Calculated properties

We ran GGA-PBEsol on a copper substitutional on silicon (Cu_Si) in 4H-SiC in P63mc (4H polytype, hexagonal (h) Si site, neutral, 3 unpaired electrons) (remark: from a small supercell, whose images affect the defect strongly) and found that its on-site force constant of Cu along the softest direction is 10.5 eV/Å², its intermediate principal on-site spring constant k_mid of copper is 10.9 eV/Å² and its largest eigenvalue of the on-site force-constant matrix of Cu is 10.9 eV/Å².

When copper in an interstitial position (Cu_i) in zinc-blende AlP (charge +1) is calculated with r²SCAN, the Cu self-force constant (same in all directions) is 3.0 eV/Å².

When copper in an interstitial position (Cu_i) in zinc-blende GeSi (ordered model, charge +1) is calculated with GGA-PBEsol (remark: its small supercell probably lowers the symmetry), the on-site force constant of Cu along the softest direction is 2.2 eV/Å², the intermediate principal on-site spring constant k_mid of copper is 2.3 eV/Å² and the largest eigenvalue of the on-site force-constant matrix of Cu is 2.4 eV/Å².

We ran GGA-PBEsol on copper in an interstitial position (Cu_i) in cubic BN in F-43m (charge -1) (remark: from a small supercell, whose images affect the defect strongly) and found that its on-site force constant of Cu along the softest direction is 21.0 eV/Å², its intermediate principal on-site spring constant k_mid of copper is 23.5 eV/Å² and its largest eigenvalue of the on-site force-constant matrix of Cu is 43.3 eV/Å².